Within r2SCAN, hydrogen dissolved at low concentration in ZrAl$_{4}$C$_{4}$ (P-3m1) is found to have a solution energy of H on the C site of 0.14 eV, a C-site substitutional solution enthalpy of H at solute saturation of 0.46 eV and a misfit volume of substitutional hydrogen on the carbon sublattice of 1.3 Å3. Within r2SCAN, a dilute H solute in Ti7TaC8 (Fm-3m) is found to have a solution energy of H on the C site of -1.24 eV, a C-site substitutional solution enthalpy of H at solute saturation of -0.34 eV and a misfit volume of substitutional hydrogen on the carbon sublattice of 1.0 Å3. Within r2SCAN, hydrogen dissolved at low concentration in alpha-Ti$_{3}$AlC$_{2}$ is found to have a solution energy of H on the C site of 0.01 eV, a C-site substitutional solution enthalpy of H at solute saturation of 0.91 eV and a misfit volume of substitutional hydrogen on the carbon sublattice of -1.2 Å3.